Calculated properties

r2SCAN+rVV10 gives a gain peak (mostly the antisymmetric deformation of CH3 bonded to In and Mo) in the infrared difference spectrum (after less before, reacting groups only, field normal to the surface, 20 cm-1 line width) of the step InMe3 → InMe2* + Me* on Mo(110) (clean) (1.1 nm² per periodic cell) (remark: such values missed their lab check in r2SCAN+rVV10; the product may have lower forms) a harmonic frequency ω of 1416 cm-1.
r2SCAN+rVV10 predicts that the band of the bend of CH bonded to two C and Ru (mixed with the skeletal bend at CH bonded to two C and Ru; the 5th highest in wavenumber of 7 such; 3 modes per cell) at the reacting site after the step Ru(chd)(CO)3 → Ru(chd)(CO)2* + CO (chd = 1,3-cyclohexadiene) on hydroxylated α-Al2O3(0001), with 15.3 bridging OH per nm² (1.4 nm² cell) (remark: such values missed their lab check in r2SCAN+rVV10; the product may have lower forms) has a mean harmonic wavenumber weighted by IR intensity of 1019 cm-1.
RPBE at r2SCAN's lattice predicts that an oxygen vacancy defect next to interstitial hydrogen in cubic Y2O3 [Ia-3] (charge -1, C1 symmetry, local vibrational mode: the 3rd highest of 3) has a harmonic frequency ω of 993 cm-1.
HSE06 at r2SCAN's lattice gives phosphorus incorporated on the tellurium sublattice next to phosphorus incorporated on the tellurium sublattice in zinc-blende CdTe [F-43m] (charge +2, C1 symmetry, local vibrational mode: the highest of 7 found about its light atoms, shared by the defect's P and P) a harmonic wavenumber for a supercell of 64 lattice sites with single-k-point sampling of 438 cm-1.
DFT-PBEsol gives the band of the symmetric Pt-C stretch of CH3 bonded to Pt (one mode per cell) at the reacting site after the step Pt(MeCp)Me3 → C9H15Pt* + H* (Pt(MeCp)Me3 dissociates at a C-H bond of the ring's methyl) on bare Ru(0001) (1.0 nm² cell) (remark: such values missed their lab check in r2SCAN+rVV10; the product may have lower forms) a harmonic frequency ω of 571 cm-1.
r2SCAN+rVV10 predicts that the band of the wag of NH2 bonded to Al (mixed with the rock of NH2 bonded to Al; the 2nd highest in wavenumber of 4 such; 2 modes per cell) on AlN(0001) with 0.75 ML NH2 and 0.25 ML NH3 on the top-layer Al atoms (1.0 nm² per periodic cell) (remark: the slab has an unscreened polarization field) has a mean harmonic wavenumber weighted by IR intensity of 706 cm-1.
HSE06-D3(BJ) predicts that the band of the Si-N stretch of NH2 bonded to Si (3 modes per cell) on β-Si3N4(10-10) covered with NH2 (4.5 nm⁻²) and NH (4.5 nm⁻²) (1.3 nm² per periodic cell) (remark: such values missed their lab check in r2SCAN+rVV10) has a mean harmonic wavenumber weighted by IR intensity of 875 cm-1.
DFT-PBEsol predicts that the band of the Si-Cl stretch of Cl bonded to Si (2 modes per cell) at the reacting site after the step SiH2Cl2(g) → SiH2Cl* + Cl* (at two neighbouring top atoms (bare Si and bare Si)) on otherwise H-passivated (111) surface of Si (1.2 nm² per periodic cell) (remark: the product may have lower forms) has a mean harmonic wavenumber weighted by IR intensity of 529 cm-1.
rev-vdW-DF2 gives the band of the C-H stretch of CH3 bonded to N (the higher in wavenumber of 2 such; 2 modes per cell) at the reacting site before the step SiMe3* → SiMe2* + Me* (earlier: SiMe3(NMe2) dissociates at its bond to NMe2) on Ir(111) (clean) (1.0 nm² per periodic cell) (remark: such values missed their lab check in r2SCAN+rVV10) a mean harmonic wavenumber weighted by IR intensity of 2930 cm-1.
DFT-PBEsol predicts that the band of the O-H stretch of OH bonded to Si (mixed with the O-H stretch of OH bonded to B and Hf; 2 modes per cell) at the reacting site after the step B-O-H* + HfCl4 → B-O-HfCl3* + HCl (earlier: BCl3 binds at O-H and loses Cl as HCl, then H2O replaces the grafted group's Cl with OH, releasing HCl (twice)) on SiO2(101) (α-cristobalite, 4.9 single silanols/nm²) (1.6 nm² per periodic cell) (remark: such values missed their lab check in r2SCAN+rVV10; the product may have lower forms) has a mean harmonic wavenumber weighted by IR intensity of 3629 cm-1.
HSE06 at r2SCAN's lattice predicts that interstitial hydrogen in c-BN (charge 0, C3v symmetry, local vibrational mode: the only one, mainly a stretch of N-H) (remark: rough, as the stretch pulls hard on its neighbours) has a harmonic wavenumber for a supercell of 96 lattice sites with single-k-point sampling of 2783 cm-1.
RPBE at r2SCAN's lattice predicts that boron incorporated on the silicon sublattice next to phosphorus incorporated on the silicon sublattice in 4H-SiC [P63mc] (4H polytype, charge 0, Cs symmetry, local vibrational mode: the 3rd highest of 3 found about its light atoms, in a phonon gap) (remark: its lab check passed, but had no case like this; the defect has a further local mode, which wasn't calculated) has a harmonic frequency ω of 700 cm-1.